Calculated properties

Calculations on Fe2 O3 in No. 12 with HSE06 hybrid DFT yield a computed band gap of 3.16 eV. As measured, Fe2 O3 (α) has a band gap of 2.2 eV (300 K, indirect).